PET-OMat-S (machine-learned potential) predicts that ordered Cd<sub>0.5</sub>Hg<sub>0.5</sub>Se<sub>0.25</sub>Te<sub>0.75</sub> in No. 1 has a volume of 35.1 Å3/atom.